First-principles data

DFT (r2SCAN) run on Au2MnIn [P2/m] finished: calculated band gap with spin-orbit coupling = 0.00 eV